DFT results

[LAK on r2SCAN geometries] amorphous mixed oxide of indium, gallium and zinc in the atomic proportions 2:1:1, O atom (bonded to 3 In and 1 Ga; 3.97 Å from the defect) at interstitial H (charge -1; as a hydroxyl; nearest metals Ga at 2.4 Å, Ga at 2.7 Å, In at 2.7 Å, Ga at 2.8 Å and Ga at 3.1 Å) (remark: such values missed their lab check; a learned potential made the glass; the structure isn't a minimum in HSE06; it may ionize in a larger cell; metals trap two of the electrons, and in HSE06 such forms are almost never as stable as charge +1): ¹⁷O NMR quadrupolar coupling parameter C_Q = 0.55 MHz